EtCOOH adsorbed on Mo(110), with half a layer of O in threefold hollows (2×1), coverage 0.89 × 10¹⁴ cm⁻², molecular state
functional: rev-vdW-DF2
shortest bond length between an O atom of the adsorbate and an Mo atom of the surface: 2.18 Å

SiMe3(OEt) adsorbed on bare β-Mo2N(001), coverage 0.69 × 10¹⁴ cm⁻², molecular state
functional: vdW-DF2
remark: the surface is metastable, as it has a lower form
shortest bond length between an O atom of the adsorbate and an Mo atom of the surface: 2.52 Å